Simulation summary

formula	functional	remark	result
isolated Os adatom on the bare GaN(10-10) surface	r2SCAN+rVV10	functionals disagree on its spin	shortest adatom–N bond length at the saddle point of the hop with the lowest activation energy 1.83 Å; vertical distance above the clean surface's outermost atom at the saddle of the minimum-barrier hop 1.55 Å; q_Bader(TS), lowest-barrier hop 0.28 e; absolute Hirshfeld spin moment of the adatom at the saddle point of the easiest hop 2.76 Bohr magnetons
adsorbed Ga monomer on clean TaN(100) (cubic, distorted)	rev-vdW-DF2	a soft, vacancy-free slab, unlike the real crystal	d_min(adatom–N) at the lowest-energy adsorption site 2.13 Å; height h at the preferred adsorption site, above the top atom of the clean surface 1.61 Å; Bader charge at the preferred adsorption site -0.02 e; adatom local spin magnetic moment, magnitude, by Hirshfeld analysis at the energetically most favorable site 0.00 Bohr magnetons